DFT results

According to r2SCAN + spin-orbit coupling, Li2BaV2O7 (R32) has a spin-splitting energy ΔE (VB) of 6 meV, a conduction-band spin splitting Δ_c of 11 meV and a spin-splitting coefficient α for conduction electrons of 0.16 eV Å.
According to DFT (r2SCAN), Zr4In2CP (P-3m1) has an average atomic basin volume of zirconium from Bader analysis of 15.4 Å3, an average atomic basin volume of indium from Bader analysis of 30.1 Å3, an average atomic basin volume of carbon from Bader analysis of 16.0 Å3 and an average atomic basin volume of phosphorus from Bader analysis of 21.1 Å3.
At the DFT (r2SCAN) level, SrZn2Ge2 (P4/nmm) shows a Sr 4d partial density of states at the Fermi level per eV per Sr atom of 0.16, a Zn 3d partial density of states at the Fermi level per eV per Zn atom of 0.012, a Ge 4s partial density of states at the Fermi level per eV per Ge atom of 0.036 and a Ge 4p partial density of states at the Fermi level per eV per Ge atom of 0.35.
According to DFT (r2SCAN), Mg4Au2Zn (R-3m) has an average atomic basin volume of magnesium from Bader analysis of 6.7 Å3, an average atomic basin volume of gold from Bader analysis of 42.1 Å3 and an average atomic basin volume of zinc from Bader analysis of 21.7 Å3.